DFT results

Q: What does DFT-PBE give for NbW2 (I4/mmm)?
A: The cell volume per atom is 16.7 Å3/atom.